amorphous InGaZnO4 with 6.9 OH per nm², band of the antisymmetric deformation of CH3 bonded to Ga (4 modes per cell) at the reacting site before the step O-GaMe2* + H2O → O-GaMe(OH)* + CH4 (earlier: GaMe3 binds at O-H and loses Me as CH4), 1.2 nm² cell by rev-vdW-DF2 (remark: not checked against measurements; one small patch, and a learned potential made the glass) → infrared intensity per cell for polarization perpendicular to the surface 3.2 km/mol
adsorbate-free Si(001)-(2x1), band of the twist of GeH2 bonded to Ge and Si (one mode per cell) at the reacting site after the step Ge2H6(g) → Ge2H5* + H* (at neighbouring atoms of two dimers in one row (bare Si and bare Si)), computational cell 2.4 nm² in area by r²SCAN+rVV10 (remark: not checked against measurements; the product may have lower forms) → infrared intensity per cell for polarization perpendicular to the surface 0.6 km/mol
α-cristobalite SiO2(101) with 4.9 single silanols per nm², band of the Ga-O stretch of O bonded to Ga and Hf (mixed with the bend of OH bonded to Hf; the lower in wavenumber of 2 such; 2 modes per cell) at the reacting site after the step Hf-O-H* + GaMe3 → Hf-O-GaMe2* + CH4 (earlier: HfCl4 binds at O-H and loses Cl as HCl, then H2O replaces the grafted group's Cl with OH, releasing HCl (three times)), 1.6 nm² cell by DFT (PBEsol) (remark: not checked against measurements; the product may have lower forms; less sure, as it couples to atoms that were held) → infrared intensity per cell for polarization perpendicular to the surface 150 km/mol
amorphous HfO2 with 6.7 OH per nm², band of the bend of OH bonded to two Hf (the 4th highest in wavenumber of 7 such; one mode per cell) at the reacting site after the step O-HfCl3* + H2O → O-HfCl2(OH)* + HCl (earlier: HfCl4 binds at O-H and loses Cl as HCl), 1.2 nm² cell by rev-vdW-DF2 (remark: not checked against measurements; one small patch, and a learned potential made the glass; the product may have lower forms) → infrared intensity per cell for polarization perpendicular to the surface 50 km/mol
bare iridium (111) substrate, band of the symmetric C-H stretch of CH3 bonded to Si (3 modes per cell) at the reacting site after the step SiHMe3 → SiMe3* + H*, computational cell 1.0 nm² in area by rev-vdW-DF2 (remark: not checked against measurements; the product may have lower forms) → infrared intensity per cell for polarization perpendicular to the surface 1.1 km/mol
AlN(10-10), with one OH on each top Al and one H on each top N, band of the bend of OH bonded to Al (2 modes per cell) at the reacting site after the step O-H* + HfCl4 → O-HfCl3* + HCl, 0.9 nm² cell by DFT (PBEsol) (remark: not checked against measurements; the product may have lower forms) → infrared intensity per cell for polarization perpendicular to the surface 39 km/mol
Ge(100)-2×1 saturated with one SH and one H per dimer (SH groups aligned on one side of the row), band of the torsion of SH bonded to Ge (one mode per cell) at the reacting site after the step S-H* + Hf(NMe2)4 → S-Hf(NMe2)3* + HNMe2, computational cell 1.3 nm² in area by rev-vdW-DF2 (remark: not checked against measurements; the product may have lower forms) → infrared intensity per cell for polarization perpendicular to the surface 0.0 km/mol
amorphous Si3N4 surface terminated with 4.3 NH2 and 4.3 NH groups per nm², band of the Si-N stretch of NH bonded to Hf and Si (mixed with the bend of NH bonded to Hf and Si; one mode per cell) at the reacting site after the step N-H* + HfCl4 → N-HfCl3* + HCl, computational cell 1.2 nm² in area by r²SCAN+rVV10 (remark: not checked against measurements; one small patch, and a learned potential made the glass; the product may have lower forms) → infrared intensity per cell for polarization perpendicular to the surface 28 km/mol
bare ruthenium (0001) substrate, band of the symmetric Ru-Al stretch of Al bonded to three Ru (one mode per cell) at the reacting site after the step AlMe2* → AlMe* + Me* (earlier: AlMe3 monomer dissociates at its bond to Me), computational cell 1.0 nm² in area by DFT (PBEsol) (remark: not checked against measurements; one Me had left the Al atom beforehand, which the equation doesn't show; the product may have lower forms) → infrared intensity per cell for polarization perpendicular to the surface 0.1 km/mol
clean Si0.75Ge0.25(001)-2×1, band of the Si-P stretch of PH2 bonded to Si (mixed with the motion of the slab's own bonds; one mode per cell) at the reacting site after the step PH3(g) → PH2* + H* (at the two atoms of one dimer (bare Si and bare Si)), 2.4 nm² cell by rev-vdW-DF2 (remark: not checked against measurements; the product may have lower forms) → infrared intensity per cell for polarization perpendicular to the surface 2.1 km/mol
hydroxylated h-La2O3(0001) slab carrying 10.0 OH groups per nm², band of the bend of OH bonded to Hf and two La (the 3rd highest in wavenumber of 4 such; one mode per cell) at the reacting site after the step O-HfCl3* + H2O → O-HfCl2(OH)* + HCl (earlier: HfCl4 binds at O-H and loses Cl as HCl), computational cell 1.2 nm² in area by DFT (PBEsol) (remark: not checked against measurements; one of several forms of this termination; the product may have lower forms; less sure, as it couples to atoms that were held; rough, from few k-points) → infrared intensity per cell, sum of the two in-plane polarizations 110 km/mol
bare Mo(110), band of the C-H stretch of CH3 bonded to three Mo (one mode per cell) at the reacting site after the step AlMe2(OiPr) → AlMe(OiPr)* + Me*, 1.1 nm² cell by DFT (PBEsol) (remark: not checked against measurements; the product may have lower forms) → infrared intensity per cell for polarization perpendicular to the surface 0.2 km/mol
bare copper (110) substrate, band of the symmetric C-H stretch of CH3 bonded to Si (3 modes per cell) at the reacting site after the step SiMe3(NMe2) → SiMe3* + NMe2*, computational cell 1.1 nm² in area by rev-vdW-DF2 (remark: not checked against measurements; the product may have lower forms) → infrared intensity per cell for polarization perpendicular to the surface 13 km/mol
hydroxylated α-Al2O3(0001), with 15.3 bridging OH per nm², band of the bend of OH bonded to two Al (the highest in wavenumber of 4 such; one mode per cell) at the reacting site after the step O-H* + MoCl5 → O-MoCl4* + HCl, 1.4 nm² cell by DFT (PBEsol) (remark: not checked against measurements; the product may have lower forms) → infrared intensity per cell for polarization perpendicular to the surface 1.0 km/mol
NH2/H-terminated GaN(10-10) (one NH2 on each surface Ga, one H on each surface N), band of the scissor of NH2 bonded to Ga (2 modes per cell) at the reacting site after the step N-H* + HfCl4 → N-HfCl3* + HCl, computational cell 1.0 nm² in area by DFT (PBEsol) (remark: not checked against measurements; the product may have lower forms) → infrared intensity per cell for polarization perpendicular to the surface 6.2 km/mol